DFT results

Nb₆Cr (C2/m, No. 12), +0.5% uniaxial strain parallel to [100] by SevenNet-l3i5 (machine-learned potential) → frequency of the lowest Γ-point optical mode (negative values denote imaginary frequencies) 84.54 1/cm
Pb₂MgSnTe₄ (P2/m, No. 10) by PBEsol → frequency of the lowest Γ-point optical mode (negative values denote imaginary frequencies) 29.42 1/cm
B3N2P (Imm2), +2.4% biaxial strain in the (100) plane by GFN1-xTB (tight binding) → frequency of the lowest Γ-point optical mode (negative values denote imaginary frequencies) 350.0 1/cm
monoclinic Ag₂CO₃, biaxial ε∥ = -0.75%, (010) plane by HSE06 → frequency of the lowest Γ-point optical mode (negative values denote imaginary frequencies) 19.86 1/cm
Mg6TeS5 (Cm) by PET-OMat-S+D3(BJ) (machine-learned potential) → frequency of the lowest Γ-point optical mode (negative values denote imaginary frequencies) 82.90 1/cm
YScIn₂N₄ (P4/mmm, No. 123), biaxial ε∥ = +3.6%, (001) plane by PBEsol (remark: doubtful) → frequency of the lowest Γ-point optical mode (negative values denote imaginary frequencies) -185.1 1/cm
NaGaAs (C2/m, No. 12), at 1.5 GPa by HSE06 → frequency of the lowest Γ-point optical mode (negative values denote imaginary frequencies) 83.24 1/cm
NiAuSn₂ (P3̄m1, No. 164) by PBEsol → frequency of the lowest Γ-point optical mode (negative values denote imaginary frequencies) 89.45 1/cm
scheelite-type YVO₄, [001] axis strained by +2%, remaining dimensions unchanged by r2SCAN → frequency of the lowest Γ-point optical mode (negative values denote imaginary frequencies) 145.9 1/cm, mean electronic dielectric constant ε∞ 4.545, mean long-wavelength refractive index 2.132, optical anisotropy Δn (ne − no) -0.096; vs expt.: unstrained YVO4 (I41/amd): size of the birefringence = 0.2225 (single crystal, at 633 nm, 298 K); unstrained YVO4 (tetragonal, I41/amd): refractive index = 2.1 (single crystal, average index)
HfPdCu₄ (F4̄3m, No. 216) by HSE06 → frequency of the lowest Γ-point optical mode (negative values denote imaginary frequencies) 98.84 1/cm
HfTi₂AlB (P4/mmm, No. 123), in the HfTi₂InB lattice by PBEsol → frequency of the lowest Γ-point optical mode (negative values denote imaginary frequencies) 153.7 1/cm
ordered Ba₀.₅Ca₀.₅AuAs₀.₇₅P₀.₂₅ (Cm, No. 8), at 1 GPa by PBEsol → frequency of the lowest Γ-point optical mode (negative values denote imaginary frequencies) 47.22 1/cm
Rh₃Zn₂Sb (P3̄m1, No. 164) by PBEsol → frequency of the lowest Γ-point optical mode (negative values denote imaginary frequencies) 110.6 1/cm
Ta8Hg (I4/mmm) by PET-OMat-S (machine-learned potential) → frequency of the lowest Γ-point optical mode (negative values denote imaginary frequencies) 62.18 1/cm
MgHfIrAl (F4̄3m, No. 216) by PBEsol → frequency of the lowest Γ-point optical mode (negative values denote imaginary frequencies) 114.3 1/cm
InGa2AlSb4 (R3m) by SevenNet-0 (machine-learned potential) → frequency of the lowest Γ-point optical mode (negative values denote imaginary frequencies) 31.09 1/cm
Sn₆SiO₈ (F4̄3m, No. 216) by LDA → frequency of the lowest Γ-point optical mode (negative values denote imaginary frequencies) -43.18 1/cm
CdHg₂Zn₃S₆ (Pmm2, No. 25) by PBEsol → frequency of the lowest Γ-point optical mode (negative values denote imaginary frequencies) 23.56 1/cm
Na₂YScS₄ (P3̄m1, No. 164) by PBEsol → frequency of the lowest Γ-point optical mode (negative values denote imaginary frequencies) 43.83 1/cm, average κL at 300 K 4.184 W m-1 K-1, phonon thermal conductivity perpendicular to the c-axis at 300 K 5.457 W m-1 K-1, lattice contribution to the c-axis thermal conductivity at 300 K 1.640 W m-1 K-1, lattice thermal conductivity (κxx + κyy + κzz)/3 at 300 K with one isotope per element 4.196 W m-1 K-1
ZrCu2Cd (Fm-3m), on the lattice of ZrCu2Ga by PBEsol → frequency of the lowest Γ-point optical mode (negative values denote imaginary frequencies) 161.3 1/cm
Cs2KIrH6 (Fm-3m) by PBEsol → frequency of the lowest Γ-point optical mode (negative values denote imaginary frequencies) 68.80 1/cm
Sc₃Ir₂Ag (P4/mmm, No. 123) by HSE06 → frequency of the lowest Γ-point optical mode (negative values denote imaginary frequencies) 77.69 1/cm
V₂MoO₈ (Cmm2, No. 35), -2% uniaxial strain parallel to [001] by PBEsol → frequency of the lowest Γ-point optical mode (negative values denote imaginary frequencies) -131.9 1/cm
BaSr₂ZrAl₂O₉ (P3̄m1, No. 164), under biaxial strain of +1% in the (0001) plane, other dimensions fixed by PBEsol → frequency of the lowest Γ-point optical mode (negative values denote imaginary frequencies) 99.47 1/cm
RuAu3 (Pm-3m) by HISS+SOC → frequency of the lowest Γ-point optical mode (negative values denote imaginary frequencies) 92.03 1/cm
Na₂HgSiS₄ (I4̄2m, No. 121) by PBEsol → frequency of the lowest Γ-point optical mode (negative values denote imaginary frequencies) 44.75 1/cm
Pb₂HfGeN₄ (Cm, No. 8) by r2SCAN → frequency of the lowest Γ-point optical mode (negative values denote imaginary frequencies) 58.57 1/cm
ZnNbPt2 (P4/mmm) by PET-OMAD-S (machine-learned potential) → frequency of the lowest Γ-point optical mode (negative values denote imaginary frequencies) 85.07 1/cm
AgF₂ (P2₁/c, No. 14) by HSE06 → frequency of the lowest Γ-point optical mode (negative values denote imaginary frequencies) -385.4 1/cm
Ti₃ReNi₂ (P4/mmm, No. 123), +3% uniaxial strain parallel to [100] by MACE-MPA-0 (machine-learned potential) → frequency of the lowest Γ-point optical mode (negative values denote imaginary frequencies) 70.99 1/cm
LiAlTe₂ (P3̄m1, No. 164) by PET-MAD-S 1.6 (machine-learned potential) → frequency of the lowest Γ-point optical mode (negative values denote imaginary frequencies) 91.46 1/cm
PbGe₃Si (Imm2, No. 44), -3% uniaxial strain parallel to [010] by r2SCAN → frequency of the lowest Γ-point optical mode (negative values denote imaginary frequencies) 31.59 1/cm